DFT results

1. wurtsalt ZnZrN2 (P3m1, trigonal), temp. 300 K: r2SCAN frequency below which heat is carried in 100 nm grains (50%) 134 cm-1, frequency below which heat is carried in 100 nm grains (90%) 287 cm-1
2. Cu2FeGeS4 (I-42m, tetragonal), temp. 600 K: r2SCAN frequency below which heat is carried in 100 nm grains (50%) 52 cm-1, frequency below which heat is carried in 100 nm grains (90%) 112 cm-1
3. La2GeI2 (P-3m1), at 300 K: r2SCAN+rVV10 frequency below which heat is carried in 100 nm grains (50%) 47 cm-1, frequency below which heat is carried in 100 nm grains (90%) 124 cm-1
4. Ca6MnN5 (P63/mcm, hexagonal), temp. 600 K: r2SCAN frequency below which heat is carried in 100 nm grains (50%) 88 cm-1, frequency below which heat is carried in 100 nm grains (90%) 246 cm-1
5. KCr3Se3 (P63/m, hexagonal), temp. 600 K: r2SCAN frequency below which heat is carried in 100 nm grains (50%) 56 cm-1, frequency below which heat is carried in 100 nm grains (90%) 172 cm-1
6. Cr2SnTeO8 (Cmmm, orthorhombic), temp. 300 K: r2SCAN+U frequency below which heat is carried in 100 nm grains (50%) 141 cm-1, frequency below which heat is carried in 100 nm grains (90%) 302 cm-1
7. Sr3Mn2O6 (R-3c, rhombohedral), temp. 600 K: r2SCAN+U frequency below which heat is carried in 100 nm grains (50%) 83 cm-1, frequency below which heat is carried in 100 nm grains (90%) 249 cm-1
8. trigonal Mn3B7O13F boracite, temp. 300 K: r2SCAN+U frequency below which heat is carried in 100 nm grains (50%) 86 cm-1, frequency below which heat is carried in 100 nm grains (90%) 324 cm-1